DFT results

OsRbF6 in R-3m
functional: vdW-DF-C09
largest spin moment on one atom: 2.014 μB